DFT results

1. Nb5N6 [#193]: r2SCAN permittivity at 633 nm (ε1) 6.2, permittivity at 633 nm (ε2) 18
2. ScNi6As4 [P-6m2]: r2SCAN permittivity at 633 nm (ε1) 2.4, permittivity at 633 nm (ε2) 15
3. Ta2Ni2Ir [P4/mbm]: r2SCAN permittivity at 633 nm (ε1) 13, permittivity at 633 nm (ε2) 19
4. AgCu2SnTe4 [#121]: r2SCAN+rVV10 permittivity at 633 nm (ε1) 4.1, permittivity at 633 nm (ε2) 5.0
5. Cu5Au [#38]: r2SCAN permittivity at 633 nm (ε1) -12, permittivity at 633 nm (ε2) 14
6. SrMgAg2Zn2 [#164]: r2SCAN permittivity at 633 nm (ε1) -13, permittivity at 633 nm (ε2) 11
7. LaY2Au2Zn2Si4 [#71]: r2SCAN permittivity at 633 nm (ε1) 5.5, permittivity at 633 nm (ε2) 18
8. TiPd4Pt [#65]: r2SCAN permittivity at 633 nm (ε1) -6.4, permittivity at 633 nm (ε2) 41
9. Sc2AgAl3 [#187]: r2SCAN permittivity at 633 nm (ε1) -4.3, permittivity at 633 nm (ε2) 17
10. Sc4GeAsSe2 [#10]: r2SCAN permittivity at 633 nm (ε1) 6.9, permittivity at 633 nm (ε2) 12
11. SrMgPd2Ga [#119]: r2SCAN permittivity at 633 nm (ε1) -13, permittivity at 633 nm (ε2) 9.6
12. Sr4Pt3Si [Pmm2]: r2SCAN permittivity at 633 nm (ε1) 2.1, permittivity at 633 nm (ε2) 11
13. Sr2Pd4InGa3 [#115]: r2SCAN permittivity at 633 nm (ε1) -13, permittivity at 633 nm (ε2) 9.5
14. MgGaAlGe [R3m]: r2SCAN permittivity at 633 nm (ε1) 11, permittivity at 633 nm (ε2) 19
15. Zr4MoAl3 [P4/mmm]: r2SCAN permittivity at 633 nm (ε1) 5.5, permittivity at 633 nm (ε2) 26
16. Co2Ni [Cmcm]: r2SCAN permittivity at 633 nm (ε1) -12, permittivity at 633 nm (ε2) 35
17. MgRuZn6 [C2/m]: r2SCAN permittivity at 633 nm (ε1) 10, permittivity at 633 nm (ε2) 29
18. Y3Pt4Ga4 [Immm]: r2SCAN permittivity at 633 nm (ε1) -5.2, permittivity at 633 nm (ε2) 17
19. Hf3Ni2Ge3 [#63]: r2SCAN permittivity at 633 nm (ε1) 4.2, permittivity at 633 nm (ε2) 18
20. LaPt2CuGa2 [#65]: r2SCAN permittivity at 633 nm (ε1) -4.7, permittivity at 633 nm (ε2) 12
21. YScZn4 [#71]: r2SCAN permittivity at 633 nm (ε1) -6.8, permittivity at 633 nm (ε2) 12
22. Fe7Ga [#139]: r2SCAN permittivity at 633 nm (ε1) -2.3, permittivity at 633 nm (ε2) 16
23. Sc5Co2 [#15]: r2SCAN permittivity at 633 nm (ε1) 0.80, permittivity at 633 nm (ε2) 23
24. Ba2PdAg3Sb4 [#115]: r2SCAN+rVV10 permittivity at 633 nm (ε1) 4.0, permittivity at 633 nm (ε2) 5.9
25. Ca6ZnIn5 [#65]: r2SCAN permittivity at 633 nm (ε1) -8.9, permittivity at 633 nm (ε2) 12
26. ZrTa3 [#65]: r2SCAN permittivity at 633 nm (ε1) -7.9, permittivity at 633 nm (ε2) 7.5
27. Na4MgIn3 [P-4m2]: r2SCAN permittivity at 633 nm (ε1) -13, permittivity at 633 nm (ε2) 36
28. IrPt2B2 [#12]: r2SCAN permittivity at 633 nm (ε1) 0.69, permittivity at 633 nm (ε2) 19
29. SrPdSnSi2 [#107]: r2SCAN permittivity at 633 nm (ε1) 1.9, permittivity at 633 nm (ε2) 15
30. Y3Mg3Pd2Al [#189]: r2SCAN permittivity at 633 nm (ε1) -8.0, permittivity at 633 nm (ε2) 20
31. HfTiIr2 [Cmcm]: r2SCAN permittivity at 633 nm (ε1) 4.0, permittivity at 633 nm (ε2) 23
32. Sc5Pd4Au [#123]: r2SCAN permittivity at 633 nm (ε1) -4.6, permittivity at 633 nm (ε2) 5.0